Simulation summary

| compound | symmetry | functional | result |
|---|---|---|---|
| Ti2V | I4/mmm | PBEsol | total magnetic moment per atom 0.00 μB per atom |
| ordered SnSe0.25S0.75 | P-1 | r2SCAN+rVV10 | enthalpy of formation -0.51 eV/atom |
| Co3Ge2Mn | P-3m1 | r2SCAN, at 300 K with vibrations | equilibrium volume at 300 K (r2SCAN + phonons) 11.87 Å3/atom |
| CuGaMn | P63/mmc | r2SCAN+rVV10 | D_calc 7.68 g cm⁻³; decomposition energy (negative if stable) 1 meV atom⁻¹; crystal binding energy relative to isolated atoms 3.74 eV/atom; N(E_F) 0.28 per eV per atom |